Calculated properties

1. Fe3CrTa4 (I4/mmm), ordered I4/mmm structure with 42% unlike-atom pairs: MS1 (remark: doubtful: it includes the strain energy of another functional's geometry) total energy with respect to the P4/mmm-ordered phase -7.626 meV per atom
2. Mn2HfAsP (I4mm): vdW-DF3-opt1 (remark: doubtful: it includes the strain energy of another functional's geometry) total energy with respect to the P4/mmm-ordered phase -7.231 meV per atom
3. Pb3CdS4 (Imma): HSE06 (remark: doubtful: it includes the strain energy of another functional's geometry) total energy with respect to the P4/mmm-ordered phase -13.11 meV per atom
4. Zn6AgSc (Cmmm), ordered variant in Cmmm: SG4 (remark: doubtful: it includes the strain energy of another functional's geometry) total energy with respect to the P4/mmm-ordered phase 46.46 meV per atom
5. La2SbSe (Fd-3m): optB88-vdW (remark: doubtful: it includes the strain energy of another functional's geometry) total energy with respect to the P4/mmm-ordered phase -11.31 meV per atom
6. CdPb3Se4 (I4/mmm), ordered variant in I4mm: GFN1-xTB (tight binding) total energy with respect to the P4/mmm-ordered phase -14.70 meV per atom
7. Ti4FeCo3 (I4/mmm), I4/mmm order with 50% unlike pairs: r2SCAN (remark: doubtful: it includes the strain energy of another functional's geometry) total energy with respect to the P4/mmm-ordered phase -4.680 meV per atom
8. HfZrNb2Ga2 (P4/nmm): LDA (remark: doubtful: it includes the strain energy of another functional's geometry) total energy with respect to the P4/mmm-ordered phase 0.114 meV per atom
9. Ga2ZnY3 (I4/mmm), ordered I4/mmm structure with 67% unlike-atom pairs: LDA (remark: doubtful: it includes the strain energy of another functional's geometry) total energy with respect to the P4/mmm-ordered phase -12.54 meV per atom
10. Ni9Pd2Co (I4/mmm), ordered I4/mmm structure with 67% unlike-atom pairs: BEEF-vdW (remark: doubtful: it includes the strain energy of another functional's geometry) total energy with respect to the P4/mmm-ordered phase 7.727 meV per atom
11. TiAu4Zn3 (I41/amd): r2SCAN (remark: doubtful: it includes the strain energy of another functional's geometry) total energy with respect to the P4/mmm-ordered phase 16.92 meV per atom
12. FeMn3Ti4 (I4/mmm), ordered I4/mmm structure with 50% unlike-atom pairs: optB88-vdW (remark: doubtful: it includes the strain energy of another functional's geometry) total energy with respect to the P4/mmm-ordered phase -0.690 meV per atom